Simulation summary

compound; symmetry; method; result
monoclinic Zn₃ZrO₅; Pc, #7; DFT-r2SCAN; formation energy -2.2 eV/atom
MnCoAl; Imma; DFT-r2SCAN; "maximum atomic magnetic moment μ_max 3.80 μ_B; saturation magnetization 0.00 T; modulus of the electron spin polarization P(EF) 0.00 %; magnetic energy difference ΔE = E_other − EFM (lowest-energy other order) -19.6 meV per magnetic atom"
NbOF; P2/m; DFT-r2SCAN; formation energy -2.8 eV/atom
tetragonal VCu₃P₂; P4/nmm, #129; r²SCAN+rVV10; "maximum atomic magnetic moment μ_max 0.64 μ_B; saturation magnetization 0.00 T; modulus of the electron spin polarization P(EF) 0.00 %; magnetic energy difference ΔE = E_other − EFM (lowest-energy other order) -9 meV per magnetic atom"